Relaxed structures from a DFT study of the etch step (*N)3SiF + HF(g) + NH3(g) → (*N)2SiF2 + *NH + NH3(g) (HF breaking the Si-N back bond, with NH3 as the proton's relay) on β-Si3N4(10-10) with 4.5 NH2 and 4.5 NH per nm²

They can include metastable forms, forms that only their symmetry keeps from distorting, and reference structures, such as a clean host or a free molecule. Many lattices were held, and may come from another functional. Learned potentials proposed many of the starting structures, and made any amorphous part.

A slab (2 F, 32 H, 54 N and 36 Si atoms), relaxed in r2SCAN+rVV10 with the first 48 atoms held:
124
Lattice="11.5584 0 0 -1.5723 11.451 0 0 0 25" pbc="T T F"
H 10.957 0.417 6
H 8.768 2.325 6
H 6.58 4.234 6
H 4.391 6.142 6
H 2.203 8.051 6
H 0.014 9.96 6
H 4.838 0.961 7.159
H 2.649 2.869 7.159
H 0.461 4.778 7.159
H 9.831 6.686 7.159
H 7.642 8.595 7.159
H 5.454 10.504 7.159
Si 10.872 0.317 7.477
Si 8.683 2.225 7.477
Si 6.495 4.134 7.477
Si 4.306 6.042 7.477
Si 2.118 7.951 7.477
Si -0.071 9.859 7.477
N 5.232 0.477 7.955
N 9.247 0.663 7.975
N 3.044 2.386 7.955
N 7.058 2.571 7.975
N 0.855 4.294 7.955
N 4.87 4.48 7.975
N 10.225 6.203 7.955
N 2.681 6.388 7.975
N 8.037 8.111 7.955
N 0.493 8.297 7.975
N 5.848 10.02 7.955
N 9.863 10.205 7.975
N 0.355 1.511 8.179
N 9.725 3.42 8.179
N 7.536 5.328 8.179
N 5.348 7.237 8.179
N 3.159 9.145 8.179
N 0.971 11.054 8.179
Si 1.998 1.187 8.629
Si -0.191 3.095 8.629
Si 9.18 5.003 8.629
Si 6.991 6.912 8.629
Si 4.803 8.82 8.629
Si 2.614 10.729 8.629
Si 6.138 1.516 8.997
Si 3.95 3.425 8.997
Si 1.761 5.333 8.997
Si -0.427 7.242 8.997
Si 8.943 9.15 8.997
Si 6.754 11.059 8.997
N 7.257 0.596 9.947
N 5.069 2.505 9.949
N 2.873 4.403 9.943
N 0.684 6.321 9.941
N 10.072 8.237 9.937
N 7.871 10.137 9.941
N 2.095 1.281 10.358
N -0.102 3.17 10.357
N 9.298 5.114 10.365
N 7.097 7.017 10.365
N 4.913 8.932 10.355
N 2.718 10.835 10.357
Si 3.229 0.376 11.306
Si 1.029 2.263 11.315
Si 10.409 4.174 11.318
Si 8.229 6.091 11.32
Si 6.02 7.997 11.31
Si 3.849 9.916 11.303
Si 7.375 0.74 11.674
Si 5.189 2.649 11.676
Si 2.992 4.541 11.668
Si 0.805 6.442 11.666
Si 10.18 8.371 11.659
Si 7.992 10.283 11.662
N 9.01 0.4 12.146
N 2.442 6.117 12.113
N 0.259 8.031 12.146
N 9.629 9.95 12.115
N 6.824 2.313 12.154
N 4.63 4.223 12.153
N 4.159 1.423 12.296
N 1.953 3.329 12.291
N -0.254 5.26 12.28
N 9.096 7.205 12.334
N 6.958 9.056 12.312
N 4.776 10.961 12.304
N 0.15 1.23 12.402
N 9.518 3.14 12.388
N 7.317 5.056 12.37
N 5.115 6.977 12.38
N 2.948 8.873 12.356
N 0.763 10.787 12.377
Si 3.474 7.286 12.846
H 8.372 7.74 12.827
Si 1.326 9.218 12.779
Si 10.076 1.562 12.863
Si 7.89 3.485 12.862
Si 5.691 5.4 12.857
Si -0.869 11.098 12.867
H 6.427 9.385 13.111
H 3.762 1.607 13.208
H 4.312 11.21 13.169
H 1.663 3.437 13.255
H -0.168 5.092 13.279
H 9.956 7.103 14.175
F 1.282 9.103 14.385
N 3.272 7.012 14.525
N 10.027 1.29 14.569
N 7.838 3.248 14.572
N 5.641 5.187 14.572
N -0.915 10.754 14.553
H 2.377 6.603 14.796
H 4.751 5.52 14.943
H 9.113 1.505 14.961
H 6.945 3.527 14.974
F 0.692 5.638 15.014
H 6.376 5.699 15.05
N 10.474 7.291 15.045
H -0.767 8.262 15.001
H 9.797 11.082 15.008
H 10.721 1.822 15.085
H 8.581 3.721 15.075
H -0.092 6.415 15.082
H -0.098 10.996 15.098
H 3.526 7.747 15.172
H 9.834 7.204 15.827

A slab (2 F, 32 H, 54 N and 36 Si atoms), relaxed in r2SCAN+rVV10 with the first 48 atoms held:
124
Lattice="11.5584 0 0 -1.5723 11.451 0 0 0 25" pbc="T T F"
H 10.957 0.417 6
H 8.768 2.325 6
H 6.58 4.234 6
H 4.391 6.142 6
H 2.203 8.051 6
H 0.014 9.96 6
H 4.838 0.961 7.159
H 2.649 2.869 7.159
H 0.461 4.778 7.159
H 9.831 6.686 7.159
H 7.642 8.595 7.159
H 5.454 10.504 7.159
Si 10.872 0.317 7.477
Si 8.683 2.225 7.477
Si 6.495 4.134 7.477
Si 4.306 6.042 7.477
Si 2.118 7.951 7.477
Si -0.071 9.859 7.477
N 5.232 0.477 7.955
N 9.247 0.663 7.975
N 3.044 2.386 7.955
N 7.058 2.571 7.975
N 0.855 4.294 7.955
N 4.87 4.48 7.975
N 10.225 6.203 7.955
N 2.681 6.388 7.975
N 8.037 8.111 7.955
N 0.493 8.297 7.975
N 5.848 10.02 7.955
N 9.863 10.205 7.975
N 0.355 1.511 8.179
N 9.725 3.42 8.179
N 7.536 5.328 8.179
N 5.348 7.237 8.179
N 3.159 9.145 8.179
N 0.971 11.054 8.179
Si 1.998 1.187 8.629
Si -0.191 3.095 8.629
Si 9.18 5.003 8.629
Si 6.991 6.912 8.629
Si 4.803 8.82 8.629
Si 2.614 10.729 8.629
Si 6.138 1.516 8.997
Si 3.95 3.425 8.997
Si 1.761 5.333 8.997
Si -0.427 7.242 8.997
Si 8.943 9.15 8.997
Si 6.754 11.059 8.997
N 2.872 4.412 9.949
N 0.689 6.33 9.947
N 10.068 8.237 9.928
N 7.865 10.135 9.94
N 7.252 0.592 9.954
N 5.06 2.502 9.954
N 4.915 8.911 10.349
N 2.715 10.805 10.347
N 2.101 1.268 10.351
N -0.074 3.18 10.361
N 9.322 5.12 10.368
N 7.119 7.013 10.365
Si 3.203 0.323 11.296
Si 1.034 2.245 11.307
Si 10.428 4.179 11.319
Si 8.247 6.083 11.321
Si 6.013 7.969 11.292
Si 3.822 9.867 11.297
Si 10.235 8.381 11.642
Si 7.341 0.707 11.686
Si 5.158 2.608 11.687
Si 2.969 4.523 11.681
Si 0.803 6.505 11.68
Si 7.966 10.263 11.658
N 9.587 9.92 12.119
N 8.981 0.372 12.168
N 6.796 2.281 12.176
N 4.604 4.184 12.171
N 2.417 6.085 12.171
N 0.285 8.08 12.159
N 4.112 1.393 12.29
N 1.919 3.317 12.316
N 7.324 5.025 12.344
N -0.259 5.281 12.301
N 5.124 6.923 12.34
N 9.088 7.231 12.339
N 2.942 8.792 12.306
N 6.941 9.026 12.317
N 0.695 10.729 12.294
N 4.75 10.92 12.298
N 0.134 1.2 12.37
N 9.519 3.119 12.362
H 8.3 7.837 12.642
Si 10.068 1.541 12.838
Si 7.888 3.454 12.839
Si 5.695 5.357 12.83
Si 3.496 7.259 12.815
Si -0.885 11.067 12.793
Si 1.454 9.325 13.042
H 2.285 2.867 13.146
H 6.37 9.385 13.075
H 4.225 1.073 13.245
H 0.089 4.857 13.153
H 4.371 11.025 13.232
H 9.677 7.462 13.927
F 2.289 10.409 14.119
N 3.467 7.063 14.543
F 1.054 8.522 14.455
N -0.938 10.713 14.517
N 10.056 1.287 14.558
N 7.849 3.211 14.553
N 5.674 5.152 14.551
H 10.172 8.977 14.712
N 10.072 7.913 14.823
H 6.946 3.471 14.946
H 4.784 5.47 14.935
H 2.542 7.175 14.938
H -0.52 7.599 14.931
H 9.827 11.2 14.943
H 9.138 1.482 14.953
H 10.724 1.88 15.043
H 6.41 5.675 15.017
H 4.068 7.725 15.025
H -0.085 10.953 15.015
H 8.57 3.717 15.056
H 9.508 7.68 15.633

A slab (2 F, 32 H, 54 N and 36 Si atoms), relaxed in r2SCAN+rVV10 with the first 48 atoms held:
124
Lattice="11.5584 0 0 -1.5723 11.451 0 0 0 25" pbc="T T F"
H 10.957 0.417 6
H 8.768 2.325 6
H 6.58 4.234 6
H 4.391 6.142 6
H 2.203 8.051 6
H 0.014 9.96 6
H 4.838 0.961 7.159
H 2.649 2.869 7.159
H 0.461 4.778 7.159
H 9.831 6.686 7.159
H 7.642 8.595 7.159
H 5.454 10.504 7.159
Si 10.872 0.317 7.477
Si 8.683 2.225 7.477
Si 6.495 4.134 7.477
Si 4.306 6.042 7.477
Si 2.118 7.951 7.477
Si -0.071 9.859 7.477
N 5.232 0.477 7.955
N 9.247 0.663 7.975
N 3.044 2.386 7.955
N 7.058 2.571 7.975
N 0.855 4.294 7.955
N 4.87 4.48 7.975
N 10.225 6.203 7.955
N 2.681 6.388 7.975
N 8.037 8.111 7.955
N 0.493 8.297 7.975
N 5.848 10.02 7.955
N 9.863 10.205 7.975
N 0.355 1.511 8.179
N 9.725 3.42 8.179
N 7.536 5.328 8.179
N 5.348 7.237 8.179
N 3.159 9.145 8.179
N 0.971 11.054 8.179
Si 1.998 1.187 8.629
Si -0.191 3.095 8.629
Si 9.18 5.003 8.629
Si 6.991 6.912 8.629
Si 4.803 8.82 8.629
Si 2.614 10.729 8.629
Si 6.138 1.516 8.997
Si 3.95 3.425 8.997
Si 1.761 5.333 8.997
Si -0.427 7.242 8.997
Si 8.943 9.15 8.997
Si 6.754 11.059 8.997
N 2.872 4.412 9.95
N 0.688 6.329 9.946
N 10.068 8.236 9.928
N 7.865 10.135 9.941
N 7.252 0.591 9.955
N 5.06 2.502 9.954
N 4.915 8.91 10.348
N 2.714 10.804 10.348
N 2.1 1.267 10.351
N -0.075 3.179 10.362
N 9.322 5.119 10.368
N 7.118 7.012 10.365
Si 3.202 0.322 11.297
Si 1.033 2.243 11.308
Si 10.428 4.178 11.32
Si 8.246 6.082 11.321
Si 6.012 7.968 11.292
Si 3.822 9.866 11.297
Si 10.235 8.38 11.642
Si 7.34 0.705 11.687
Si 5.158 2.607 11.688
Si 2.969 4.522 11.681
Si 0.803 6.505 11.679
Si 7.965 10.262 11.659
N 9.586 9.919 12.12
N 8.98 0.37 12.169
N 6.795 2.278 12.177
N 4.604 4.183 12.174
N 2.416 6.084 12.171
N 0.286 8.081 12.155
N 4.111 1.392 12.291
N 1.919 3.316 12.317
N 7.323 5.023 12.342
N -0.258 5.281 12.302
N 5.122 6.921 12.339
N 9.089 7.229 12.338
N 2.942 8.791 12.307
N 6.941 9.023 12.317
N 0.695 10.73 12.297
N 4.749 10.919 12.298
N 0.133 1.199 12.371
N 9.519 3.118 12.362
H 8.302 7.835 12.643
Si 10.067 1.539 12.839
Si 7.887 3.453 12.838
Si 5.694 5.356 12.831
Si 3.495 7.258 12.814
Si -0.886 11.066 12.795
Si 1.454 9.326 13.042
H 2.288 2.864 13.144
H 0.096 4.854 13.15
H 6.377 9.375 13.083
H 4.227 1.069 13.244
H 4.369 11.02 13.232
H 9.679 7.46 13.925
F 2.294 10.407 14.119
N 3.463 7.062 14.543
F 1.049 8.526 14.454
N -0.942 10.709 14.519
N 10.056 1.288 14.56
N 7.847 3.209 14.553
N 5.679 5.159 14.553
H 10.171 8.976 14.712
N 10.067 7.911 14.825
H 6.939 3.453 14.944
H 4.797 5.493 14.942
H 2.535 7.162 14.933
H -0.529 7.594 14.944
H 9.823 11.196 14.943
H 9.139 1.487 14.954
H 10.724 1.884 15.041
H 6.43 5.667 15.012
H 4.052 7.733 15.027
H -0.09 10.949 15.019
H 8.556 3.731 15.057
H 9.493 7.681 15.628

A slab (2 F, 32 H, 54 N and 36 Si atoms), relaxed in r2SCAN+rVV10 with the first 48 atoms held:
124
Lattice="11.5584 0 0 -1.5723 11.451 0 0 0 25" pbc="T T F"
H 10.957 0.417 6
H 8.768 2.325 6
H 6.58 4.234 6
H 4.391 6.142 6
H 2.203 8.051 6
H 0.014 9.96 6
H 4.838 0.961 7.159
H 2.649 2.869 7.159
H 0.461 4.778 7.159
H 9.831 6.686 7.159
H 7.642 8.595 7.159
H 5.454 10.504 7.159
Si 10.872 0.317 7.477
Si 8.683 2.225 7.477
Si 6.495 4.134 7.477
Si 4.306 6.042 7.477
Si 2.118 7.951 7.477
Si -0.071 9.859 7.477
N 5.232 0.477 7.955
N 9.247 0.663 7.975
N 3.044 2.386 7.955
N 7.058 2.571 7.975
N 0.855 4.294 7.955
N 4.87 4.48 7.975
N 10.225 6.203 7.955
N 2.681 6.388 7.975
N 8.037 8.111 7.955
N 0.493 8.297 7.975
N 5.848 10.02 7.955
N 9.863 10.205 7.975
N 0.355 1.511 8.179
N 9.725 3.42 8.179
N 7.536 5.328 8.179
N 5.348 7.237 8.179
N 3.159 9.145 8.179
N 0.971 11.054 8.179
Si 1.998 1.187 8.629
Si -0.191 3.095 8.629
Si 9.18 5.003 8.629
Si 6.991 6.912 8.629
Si 4.803 8.82 8.629
Si 2.614 10.729 8.629
Si 6.138 1.516 8.997
Si 3.95 3.425 8.997
Si 1.761 5.333 8.997
Si -0.427 7.242 8.997
Si 8.943 9.15 8.997
Si 6.754 11.059 8.997
N 7.259 0.599 9.941
N 5.07 2.511 9.942
N 2.874 4.409 9.943
N 0.687 6.323 9.937
N 10.072 8.236 9.937
N 7.872 10.136 9.942
N 2.091 1.26 10.363
N -0.094 3.166 10.359
N 9.29 5.106 10.369
N 7.083 7.011 10.367
N 4.893 8.912 10.361
N 2.719 10.827 10.361
Si 3.251 0.399 11.313
Si 1.043 2.265 11.325
Si 10.412 4.163 11.321
Si 8.22 6.089 11.322
Si 6.024 8.005 11.322
Si 3.878 9.941 11.308
Si 7.403 0.77 11.66
Si 5.213 2.677 11.663
Si 3.01 4.564 11.665
Si 0.803 6.425 11.651
Si 10.153 8.362 11.657
Si 8.01 10.3 11.663
N 9.037 0.424 12.129
N 6.849 2.344 12.133
N 4.649 4.252 12.138
N 2.454 6.154 12.112
N 9.656 9.962 12.116
N 0.188 7.95 12.176
N 4.192 1.458 12.266
N 1.983 3.341 12.272
N -0.209 5.206 12.28
N 9.073 7.199 12.336
N 6.968 9.076 12.303
N 4.812 11.001 12.276
N 0.178 1.236 12.427
N 9.529 3.149 12.412
N 7.324 5.069 12.395
N 5.122 7.001 12.418
N 3.037 8.971 12.499
N 0.849 10.874 12.513
Si 10.099 1.569 12.878
Si 7.9 3.497 12.871
Si 5.697 5.416 12.87
Si 3.474 7.328 12.863
H 8.374 7.682 12.901
Si -0.83 11.091 12.893
H 6.477 9.366 13.141
H 0.114 7.864 13.193
H 4.511 11.094 13.238
H 4.006 1.443 13.259
H 1.786 3.341 13.263
H -0.389 5.25 13.277
Si 1.877 9.836 13.408
H 9.947 6.72 14.315
F 2.698 10.792 14.423
F 1.164 8.913 14.496
N 10.009 1.281 14.578
N 7.826 3.238 14.58
N 5.636 5.179 14.583
N 3.285 7.012 14.554
N -0.93 10.753 14.574
H 2.336 6.806 14.841
H 9.111 1.56 14.966
H 6.916 3.488 14.962
H 4.739 5.488 14.957
H 9.712 10.932 14.972
H 10.747 1.719 15.118
H 8.536 3.74 15.102
H 6.364 5.689 15.075
N -0.912 6.635 15.057
H 3.675 7.689 15.2
H -0.222 11.157 15.176
H -0.697 7.584 15.356
H 10.198 6.182 15.846

A slab (2 F, 32 H, 54 N and 36 Si atoms), relaxed in r2SCAN+rVV10 with the first 48 atoms held:
124
Lattice="11.5584 0 0 -1.5723 11.451 0 0 0 25" pbc="T T F"
H 10.957 0.417 6
H 8.768 2.325 6
H 6.58 4.234 6
H 4.391 6.142 6
H 2.203 8.051 6
H 0.014 9.96 6
H 4.838 0.961 7.159
H 2.649 2.869 7.159
H 0.461 4.778 7.159
H 9.831 6.686 7.159
H 7.642 8.595 7.159
H 5.454 10.504 7.159
Si 10.872 0.317 7.477
Si 8.683 2.225 7.477
Si 6.495 4.134 7.477
Si 4.306 6.042 7.477
Si 2.118 7.951 7.477
Si -0.071 9.859 7.477
N 5.232 0.477 7.955
N 9.247 0.663 7.975
N 3.044 2.386 7.955
N 7.058 2.571 7.975
N 0.855 4.294 7.955
N 4.87 4.48 7.975
N 10.225 6.203 7.955
N 2.681 6.388 7.975
N 8.037 8.111 7.955
N 0.493 8.297 7.975
N 5.848 10.02 7.955
N 9.863 10.205 7.975
N 0.355 1.511 8.179
N 9.725 3.42 8.179
N 7.536 5.328 8.179
N 5.348 7.237 8.179
N 3.159 9.145 8.179
N 0.971 11.054 8.179
Si 1.998 1.187 8.629
Si -0.191 3.095 8.629
Si 9.18 5.003 8.629
Si 6.991 6.912 8.629
Si 4.803 8.82 8.629
Si 2.614 10.729 8.629
Si 6.138 1.516 8.997
Si 3.95 3.425 8.997
Si 1.761 5.333 8.997
Si -0.427 7.242 8.997
Si 8.943 9.15 8.997
Si 6.754 11.059 8.997
N 7.251 0.599 9.949
N 5.062 2.509 9.948
N 2.874 4.418 9.947
N 0.688 6.329 9.943
N 10.061 8.231 9.947
N 7.867 10.138 9.954
N 7.09 6.979 10.347
N 2.124 1.272 10.357
N -0.067 3.177 10.358
N 9.315 5.102 10.357
N 4.928 8.906 10.35
N 2.741 10.82 10.355
Si 3.247 0.359 11.302
Si 1.046 2.253 11.307
Si 10.417 4.166 11.313
Si 8.218 6.065 11.299
Si 6.037 7.974 11.305
Si 3.863 9.894 11.294
Si 7.367 0.723 11.679
Si 5.183 2.638 11.677
Si 2.991 4.535 11.677
Si 0.799 6.431 11.668
Si 10.151 8.343 11.674
Si 7.972 10.247 11.688
N 8.996 0.377 12.167
N 6.813 2.298 12.154
N 4.619 4.205 12.163
N 2.428 6.108 12.156
N 0.24 8.009 12.151
N 9.613 9.918 12.172
N 4.137 1.424 12.314
N 1.953 3.316 12.317
N 7.319 5.027 12.348
N -0.213 5.211 12.311
N 9.123 7.132 12.276
N 2.945 8.837 12.318
N 6.928 9.042 12.305
N 4.741 10.966 12.308
N 0.149 1.201 12.358
N 9.517 3.114 12.353
N 5.128 6.938 12.356
N 0.769 10.755 12.35
Si 1.328 9.189 12.742
Si 10.079 1.545 12.837
Si 7.893 3.465 12.848
Si 3.509 7.275 12.831
Si -0.861 11.087 12.843
Si 5.702 5.373 12.854
H 4.537 0.95 13.117
H 2.387 2.82 13.088
H 0.229 4.708 13.072
H 8.761 7.205 13.222
H 7.107 8.704 13.25
H 5.084 10.53 13.155
F 1.273 9.05 14.355
N 3.438 7.092 14.547
N 10.067 1.315 14.556
N 7.857 3.227 14.558
N 5.685 5.167 14.565
N -0.875 10.846 14.562
H -0.935 7.438 14.724
F 7.719 7.577 14.841
H 9.145 1.499 14.946
H 6.962 3.534 14.94
H 10.721 1.927 15.036
H 8.581 3.75 15.041
H 4.768 5.352 14.962
H 6.349 5.803 15.007
H 2.543 7.305 14.97
H 10.309 9.03 15.049
H -0.026 11.12 15.042
H 9.873 11.303 14.983
H 4.155 7.603 15.051
H 8.785 7.81 15.104
N 10.052 8.052 15.302
H 10.316 7.9 16.27

A slab (2 F, 32 H, 54 N and 36 Si atoms), relaxed in r2SCAN+rVV10 with the first 48 atoms held:
124
Lattice="11.5584 0 0 -1.5723 11.451 0 0 0 25" pbc="T T F"
H 10.957 0.417 6
H 8.768 2.325 6
H 6.58 4.234 6
H 4.391 6.142 6
H 2.203 8.051 6
H 0.014 9.96 6
H 4.838 0.961 7.159
H 2.649 2.869 7.159
H 0.461 4.778 7.159
H 9.831 6.686 7.159
H 7.642 8.595 7.159
H 5.454 10.504 7.159
Si 10.872 0.317 7.477
Si 8.683 2.225 7.477
Si 6.495 4.134 7.477
Si 4.306 6.042 7.477
Si 2.118 7.951 7.477
Si -0.071 9.859 7.477
N 5.232 0.477 7.955
N 9.247 0.663 7.975
N 3.044 2.386 7.955
N 7.058 2.571 7.975
N 0.855 4.294 7.955
N 4.87 4.48 7.975
N 10.225 6.203 7.955
N 2.681 6.388 7.975
N 8.037 8.111 7.955
N 0.493 8.297 7.975
N 5.848 10.02 7.955
N 9.863 10.205 7.975
N 0.355 1.511 8.179
N 9.725 3.42 8.179
N 7.536 5.328 8.179
N 5.348 7.237 8.179
N 3.159 9.145 8.179
N 0.971 11.054 8.179
Si 1.998 1.187 8.629
Si -0.191 3.095 8.629
Si 9.18 5.003 8.629
Si 6.991 6.912 8.629
Si 4.803 8.82 8.629
Si 2.614 10.729 8.629
Si 6.138 1.516 8.997
Si 3.95 3.425 8.997
Si 1.761 5.333 8.997
Si -0.427 7.242 8.997
Si 8.943 9.15 8.997
Si 6.754 11.059 8.997
N 7.256 0.594 9.946
N 5.067 2.504 9.947
N 2.872 4.402 9.942
N 0.684 6.321 9.94
N 10.072 8.237 9.937
N 7.871 10.137 9.941
N 2.095 1.282 10.358
N -0.102 3.17 10.358
N 9.298 5.116 10.366
N 7.097 7.017 10.366
N 4.912 8.932 10.356
N 2.718 10.835 10.358
Si 3.23 0.378 11.307
Si 1.03 2.265 11.316
Si 10.41 4.175 11.319
Si 8.23 6.093 11.322
Si 6.021 7.998 11.311
Si 3.85 9.918 11.304
Si 7.377 0.742 11.67
Si 5.19 2.652 11.672
Si 2.993 4.543 11.666
Si 0.806 6.444 11.664
Si 10.18 8.374 11.659
Si 7.993 10.285 11.661
N 9.012 0.403 12.139
N 6.826 2.317 12.142
N 4.632 4.226 12.147
N 2.444 6.12 12.109
N 0.261 8.034 12.144
N 9.63 9.953 12.115
N 4.16 1.427 12.296
N 1.954 3.332 12.29
N -0.251 5.262 12.279
N 9.1 7.205 12.334
N 6.958 9.059 12.311
N 4.777 10.966 12.303
N 0.15 1.233 12.403
N 9.519 3.143 12.392
N 7.32 5.058 12.375
N 5.117 6.979 12.383
N 2.951 8.877 12.36
N 0.765 10.791 12.378
Si 3.475 7.288 12.847
H 8.382 7.732 12.843
Si 1.327 9.222 12.779
Si 10.076 1.563 12.864
Si 7.889 3.484 12.86
Si 5.692 5.4 12.858
Si -0.868 11.101 12.869
H 6.428 9.388 13.112
H 3.758 1.619 13.204
H 4.311 11.22 13.165
H 1.661 3.443 13.253
H -0.151 5.081 13.275
H 9.994 7.081 14.177
F 1.281 9.104 14.385
N 3.264 7.008 14.525
N 10.023 1.281 14.568
N 7.819 3.222 14.566
N 5.634 5.177 14.571
N -0.911 10.758 14.554
H 2.379 6.575 14.788
H 4.747 5.517 14.945
H 9.108 1.489 14.959
H 6.912 3.466 14.956
F 0.711 5.565 15.011
N 10.523 7.254 15.043
H -0.685 8.213 14.993
H 9.799 11.078 15.01
H 10.714 1.807 15.094
H 8.537 3.71 15.092
H 6.376 5.671 15.057
H -0.06 6.35 15.08
H -0.095 11 15.099
H 3.502 7.74 15.181
H 9.886 7.197 15.83

A slab (2 F, 32 H, 54 N and 36 Si atoms), relaxed in r2SCAN+rVV10 with the first 48 atoms held:
124
Lattice="11.5584 0 0 -1.5723 11.451 0 0 0 25" pbc="T T F"
H 10.957 0.417 6
H 8.768 2.325 6
H 6.58 4.234 6
H 4.391 6.142 6
H 2.203 8.051 6
H 0.014 9.96 6
H 4.838 0.961 7.159
H 2.649 2.869 7.159
H 0.461 4.778 7.159
H 9.831 6.686 7.159
H 7.642 8.595 7.159
H 5.454 10.504 7.159
Si 10.872 0.317 7.477
Si 8.683 2.225 7.477
Si 6.495 4.134 7.477
Si 4.306 6.042 7.477
Si 2.118 7.951 7.477
Si -0.071 9.859 7.477
N 5.232 0.477 7.955
N 9.247 0.663 7.975
N 3.044 2.386 7.955
N 7.058 2.571 7.975
N 0.855 4.294 7.955
N 4.87 4.48 7.975
N 10.225 6.203 7.955
N 2.681 6.388 7.975
N 8.037 8.111 7.955
N 0.493 8.297 7.975
N 5.848 10.02 7.955
N 9.863 10.205 7.975
N 0.355 1.511 8.179
N 9.725 3.42 8.179
N 7.536 5.328 8.179
N 5.348 7.237 8.179
N 3.159 9.145 8.179
N 0.971 11.054 8.179
Si 1.998 1.187 8.629
Si -0.191 3.095 8.629
Si 9.18 5.003 8.629
Si 6.991 6.912 8.629
Si 4.803 8.82 8.629
Si 2.614 10.729 8.629
Si 6.138 1.516 8.997
Si 3.95 3.425 8.997
Si 1.761 5.333 8.997
Si -0.427 7.242 8.997
Si 8.943 9.15 8.997
Si 6.754 11.059 8.997
N 7.254 0.593 9.946
N 5.066 2.503 9.949
N 2.872 4.402 9.943
N 0.683 6.321 9.937
N 10.071 8.239 9.941
N 7.876 10.138 9.947
N 2.098 1.282 10.354
N -0.099 3.173 10.352
N 9.302 5.123 10.365
N 7.096 7.018 10.366
N 4.908 8.928 10.357
N 2.717 10.83 10.357
Si 3.229 0.376 11.303
Si 1.029 2.264 11.308
Si 10.408 4.173 11.312
Si 8.229 6.094 11.322
Si 6.021 7.998 11.313
Si 3.85 9.917 11.305
Si 7.375 0.739 11.672
Si 5.185 2.647 11.677
Si 2.991 4.536 11.667
Si 0.805 6.434 11.657
Si 10.177 8.377 11.665
Si 7.998 10.282 11.673
N 9.006 0.399 12.144
N 6.821 2.313 12.147
N 2.44 6.115 12.108
N 0.26 8.022 12.134
N 4.628 4.222 12.153
N 9.636 9.95 12.154
N 4.155 1.421 12.296
N 1.949 3.329 12.287
N -0.248 5.25 12.281
N 9.108 7.196 12.337
N 6.958 9.055 12.314
N 4.775 10.962 12.305
N 0.136 1.232 12.371
N 9.512 3.141 12.377
N 7.316 5.058 12.371
N 5.111 6.979 12.384
N 2.95 8.877 12.372
N 0.759 10.779 12.359
Si 3.469 7.283 12.846
Si 1.319 9.216 12.753
Si 10.073 1.564 12.854
Si 7.887 3.483 12.855
Si 5.689 5.4 12.856
H 8.41 7.701 12.889
Si -0.859 11.132 12.887
H 6.434 9.378 13.119
H 3.784 1.574 13.225
H -0.047 4.96 13.234
H 4.318 11.207 13.174
H 1.723 3.372 13.274
H 10.137 6.821 14.121
F 1.213 9.087 14.369
N 3.238 6.999 14.52
N 10.038 1.292 14.555
N 7.829 3.23 14.562
N 5.641 5.182 14.571
N -0.795 11.046 14.587
H 2.411 6.467 14.781
H 9.133 1.502 14.965
H 6.93 3.49 14.962
F 0.809 5.164 15.035
H 4.752 5.505 14.951
N -0.893 6.918 15
H -0.416 7.816 14.958
H 10.755 1.792 15.072
H 8.563 3.701 15.08
H 6.376 5.69 15.052
H 0.054 5.923 15.077
H -0.08 10.513 15.051
H 9.915 11.17 15.119
H 3.43 7.722 15.199
H 10.011 6.944 15.774
